DFT results

Co3Si(001) surface (Cmcm), 7.3 Å film by hybrid DFT (HSE06) (remark: doubtful: the cells may be in different spin or electronic states, so their differences needn't come from the stated change) -> magnetization M 1.25 μB per atom
Al3MnY3Ge2 (P-62m) by WC -> magnetization M 0.18 μB per atom